| formula | symmetry | system | functional | remark | result |
|---|---|---|---|---|---|
| Cu2ZnGeTeS3 | P1 | carriers: electrons | HSE06 | - | effective mass m* of electrons along the axis of smallest mass from the HSE06 hybrid functional 0.25 m0; effective mass m* of electrons along the axis of largest mass from the HSE06 hybrid functional 0.33 m0; assured electron density-of-states effective mass (HSE06) 0.20 m0; n-type Fermi surface complexity factor Nv*K* from HSE06 1.2; assured HSE06 conduction-band complexity factor 0.9; smallest HSE06 direct gap between the first and second conduction bands near the band edge 1.08 eV |
| Ga5P3Se3 | Cc | carriers: electrons | HSE06 | - | effective mass m* of electrons along the axis of smallest mass from the HSE06 hybrid functional 0.29 m0; effective mass m* of electrons along the axis of largest mass from the HSE06 hybrid functional 1.01 m0; assured electron density-of-states effective mass (HSE06) 1.16 m0; n-type Fermi surface complexity factor Nv*K* from HSE06 5; assured HSE06 conduction-band complexity factor 3.9; smallest HSE06 direct gap between the first and second conduction bands near the band edge 0.00 eV |
| betaII-VLi3O4 | - | carriers: both | HSE06 | - | effective mass m* of electrons along the axis of smallest mass from the HSE06 hybrid functional 11.88 m0; effective mass m* of electrons along the axis of largest mass from the HSE06 hybrid functional 34.67 m0; assured electron density-of-states effective mass (HSE06) 10.06 m0; n-type Fermi surface complexity factor Nv*K* from HSE06 1.5; assured HSE06 conduction-band complexity factor 1.5; smallest HSE06 direct gap between the first and second conduction bands near the band edge 0.00 eV |
| Ti2K6O7 | P2_1/c | carriers: electrons | HSE06 | - | effective mass m* of electrons along the axis of smallest mass from the HSE06 hybrid functional 0.56 m0; effective mass m* of electrons along the axis of largest mass from the HSE06 hybrid functional 0.64 m0; assured electron density-of-states effective mass (HSE06) 0.58 m0; n-type Fermi surface complexity factor Nv*K* from HSE06 1; assured HSE06 conduction-band complexity factor 1; smallest HSE06 direct gap between the first and second conduction bands near the band edge 1.16 eV |
| Zn3MgO4 | Pmn2_1 | carriers: both | HSE06 | - | effective mass m* of electrons along the axis of smallest mass from the HSE06 hybrid functional 0.29 m0; effective mass m* of electrons along the axis of largest mass from the HSE06 hybrid functional 0.30 m0; assured electron density-of-states effective mass (HSE06) 0.29 m0; n-type Fermi surface complexity factor Nv*K* from HSE06 1; assured HSE06 conduction-band complexity factor 1; minimum direct CB1–CB2 splitting near the CBM (HSE06, up to 5 eV) 4.35 eV |
| ZnCuAgGeTe4 | I-4 | carriers: electrons | HSE06 | - | effective mass m* of electrons along the axis of smallest mass from the HSE06 hybrid functional 0.28 m0; effective mass m* of electrons along the axis of largest mass from the HSE06 hybrid functional 0.28 m0; assured electron density-of-states effective mass (HSE06) 0.10 m0; n-type Fermi surface complexity factor Nv*K* from HSE06 2.1; assured HSE06 conduction-band complexity factor 0.8; smallest HSE06 direct gap between the first and second conduction bands near the band edge 1.38 eV |
| In2CuAsTe2 | Cm | carriers: electrons | HSE06 | - | effective mass m* of electrons along the axis of smallest mass from the HSE06 hybrid functional 0.05 m0; effective mass m* of electrons along the axis of largest mass from the HSE06 hybrid functional 0.06 m0; assured electron density-of-states effective mass (HSE06) 0.05 m0; n-type Fermi surface complexity factor Nv*K* from HSE06 0.9; assured HSE06 conduction-band complexity factor 0.9; smallest HSE06 direct gap between the first and second conduction bands near the band edge 1.78 eV |
| Ba3Ti3O12B2 | P-62m | carriers: electrons | HSE06 | - | effective mass m* of electrons along the axis of smallest mass from the HSE06 hybrid functional 0.55 m0; effective mass m* of electrons along the axis of largest mass from the HSE06 hybrid functional 2.64 m0; assured electron density-of-states effective mass (HSE06) 1.38 m0; n-type Fermi surface complexity factor Nv*K* from HSE06 1.3; assured HSE06 conduction-band complexity factor 1.3; smallest HSE06 direct gap between the first and second conduction bands near the band edge 0.45 eV |
| Zn2SrO3 | Immm | carriers: electrons | HSE06 | - | effective mass m* of electrons along the axis of smallest mass from the HSE06 hybrid functional 0.30 m0; effective mass m* of electrons along the axis of largest mass from the HSE06 hybrid functional 0.34 m0; assured electron density-of-states effective mass (HSE06) 0.31 m0; n-type Fermi surface complexity factor Nv*K* from HSE06 1; assured HSE06 conduction-band complexity factor 1; smallest HSE06 direct gap between the first and second conduction bands near the band edge 2.97 eV |
| TiBa2O4 | P2_1/c | carriers: electrons | HSE06 | - | effective mass m* of electrons along the axis of smallest mass from the HSE06 hybrid functional 0.51 m0; effective mass m* of electrons along the axis of largest mass from the HSE06 hybrid functional 1.32 m0; assured electron density-of-states effective mass (HSE06) 0.78 m0; n-type Fermi surface complexity factor Nv*K* from HSE06 1; assured HSE06 conduction-band complexity factor 1; smallest HSE06 direct gap between the first and second conduction bands near the band edge 0.17 eV |
| alpha-MoMnO4 | - | carriers: electrons | HSE06 | without spin-orbit coupling | effective mass m* of electrons along the axis of smallest mass from the HSE06 hybrid functional 2.69 m0; effective mass m* of electrons along the axis of largest mass from the HSE06 hybrid functional 32.08 m0; assured electron density-of-states effective mass (HSE06) 4.20 m0; n-type Fermi surface complexity factor Nv*K* from HSE06 1.4; assured HSE06 conduction-band complexity factor 1.4; smallest HSE06 direct gap between the first and second conduction bands near the band edge 0.02 eV |